Calculated properties

OsAl [Pm-3m, cubic], Ar<sub>i</sub> center, p(Ar) = 1 bar, compound formation neglected by RPBE on rescaled r²SCAN geometries (remark: not checked against measurements; the small cell strains the interstitial, raising its energy) => log₁₀ solubility of Ar (Ar/host atomic ratio) at 100 °C -173.8, log₁₀ solubility of Ar (Ar/host atomic ratio) at 400 °C -99.1, log₁₀ solubility of Ar (Ar/host atomic ratio) at 800 °C -64.5
IrAl [Pm-3m, cubic], Ar<sub>i</sub> center, p(Ar) = 1 bar, compound formation neglected by DFT (r2SCAN) (remark: not checked against measurements; the real crystal is probably full of vacancies, unlike this ideal one; the small cell strains the interstitial, raising its energy) => log₁₀ solubility of Ar (Ar/host atomic ratio) at 100 °C -210.6, log₁₀ solubility of Ar (Ar/host atomic ratio) at 400 °C -119.6, log₁₀ solubility of Ar (Ar/host atomic ratio) at 800 °C -77.4